Computed values

At the r²SCAN+rVV10 level, cubic LaMg(110)/monoclinic Cu2SnS3(010) (remark: this method failed a lab check: work of separation) shows a work of separation of 3.15 J/m².
According to r²SCAN+rVV10, Fm-3m Rh(110) on Pnnm NiSb2(110) has a work of separation of 4.11 J/m², a shortest distance across of 2.64 Å and a contact potential of -0.162 eV.
At the r²SCAN level, AlSiP [P3m1] shows a volume of 20.5 Å³/atom.
At the r²SCAN with hybrid band edges level, a-TaO2.14N0.24/4H-SiC (remark: a learned potential made the glass) shows a hole barrier of 1.47 eV.
At the r²SCAN+rVV10 level, Im-3m Na(100) on Fm-3m Co2MnGa(100), fit 2 shows a work of separation of 1.18 J/m², a shortest distance across of 3.02 Å and a contact potential of -1.73 eV.
According to r²SCAN+rVV10, tetragonal Ta2Se(001)/cubic Ag(100) has a work of separation of 0.926 J/m², a shortest distance across of 2.69 Å and a contact potential of -0.536 eV.
According to r²SCAN+rVV10, P-421m BaS3(100) on Fm-3m RbBr(100), fit 2 has a work of separation of 0.263 J/m², a shortest distance across of 3.25 Å and an interface dipole of 0.945 eV.
According to r²SCAN+rVV10 with HSE06 band edges, the cubic Cu(111)/monoclinic Y2SiO5(20-1) contact (remark: this method failed a lab check: a barrier's change between two metals on one substrate) has an electron barrier of 2.58 eV and a hole barrier of 3.98 eV.
According to r²SCAN+rVV10, trigonal HfS2(0001)/monoclinic SrSiO3(10-1) has a work of separation of 0.548 J/m², a shortest distance across of 2.08 Å and an interface dipole of 1.26 eV.
At the r²SCAN+rVV10 level, cubic LaZn(110)/tetragonal BaTiO3(100) (remark: this method failed a lab check: work of separation) shows a work of separation of 2.84 J/m².
According to r²SCAN+rVV10, tetragonal TiAl3(112)/hexagonal Tc(10-11) has a work of separation of 4.78 J/m², a shortest distance across of 2.56 Å and a contact potential of -0.635 eV.
At the r²SCAN+rVV10 level, R-3m KLaO2(10-14) on I-4 Cu2ZnSnS4(001) shows a work of separation of 1.08 J/m² and a shortest distance across of 1.94 Å.